1. cubic platinum (Fm-3m), foreign Fe atom on the (111) crystal face, unreconstructed, with the B step (close-packed, with a triangular microfacet), on the vicinal (332) surface with terraces 12.8 Å wide, one Fe per 8.3 Å of step, with Fe attached to the step as an adatom: RPBE on rescaled PBEsol geometries magnetic moment of Fe 3.4 μB
2. organosilicate glass (SiCOH) with CH3/Si = 1 (Si22C22O33H66 model), reaction Si-CH3 + H2S → Si-SH + CH4 of one molecule with one Si-CH3 bond, lowest found in a search over such bonds: rev-vdW-DF2 on r2SCAN+rVV10 geometries (remark: barely checked against measurements; the glass is a bond-switching model; probably about 0.2 eV too low, to judge by coupled cluster on molecules) transition-state energy (relative to the free gas and the empty glass) 1.78 eV
3. cubic carbon (Fd-3m), magnesium interstitial (Mg_i), charge -2: DFT (PBEsol) (remark: from a small supercell, whose images affect the defect strongly) distance from Mg to C (the nearest C) 1.81 Å, stretching force constant between Mg and C (the nearest C) 24.3 eV/Å², distance from Mg to C (the 2nd nearest C) 1.83 Å, stretching force constant between Mg and C (the 2nd nearest C) 23.6 eV/Å², distance from Mg to C (the 3rd nearest C) 1.86 Å, stretching force constant between Mg and C (the 3rd nearest C) 20.7 eV/Å²
4. rearranged form of amorphous HfO2 with F, then modified (O replaced by 2 F: 1.7 per nm²), recoil ejection of HfF from the surface, kick along the outward normal to the group HfF as a whole, which has 1 Hf-O and 6 Hf-F bonds to the surface and whose Hf lies 1.76 Å below the highest atom, 1.19 nm² cell at 0 K, one trajectory after a recoil of 16.27 eV, the departing fragment being the kicked atoms with any ligands that hung on them, less any that have broken away: r2SCAN molecular dynamics (remark: may be off, as the trajectory didn't conserve energy well; a learned potential made the glass) force pulling the departing fragment back (at 143.41 fs) -3.33 eV/Å, force pulling the departing fragment back (at 166.9 fs) 1.37 eV/Å, force pulling the departing fragment back (at 193.82 fs) -0.04 eV/Å